{"formula": "Y2ScCu4Ge4", "sg": "Immm, no. 71", "xc": "r2SCAN meta-GGA", "average vacancy-set energy [eV]": 1.65}
{"formula": "CaAl4O7", "sg": "C2/c, no. 15", "xc": "HSE06 hybrid DFT", "calculated minimum vertical gap between the valence and conduction bands [eV]": 5.83}
{"formula": "(0001)-oriented Mg2IrSn surface", "sg": "P6_3/mmc, no. 194", "xc": "r2SCAN meta-GGA", "remark": "on (0001), next to Ir and Mg", "DFT-r2SCAN reaction barrier for H2 dissociation from the adsorbed molecular precursor [eV]": 0.63, "r²SCAN barrier height Eb for dissociative chemisorption of gaseous H2 [eV]": 0.576, "r²SCAN co-adsorption energy of adjacent H2 fragments [eV]": -0.17, "r2SCAN saddle-point energy for H2 dissociation [eV]": 0.58}
{"formula": "Ca2GdO3", "sg": "P-3m1", "xc": "r2SCAN+rVV10", "modulus of rigidity (G) [GPa]": 85, "Young's modulus E [GPa]": 210}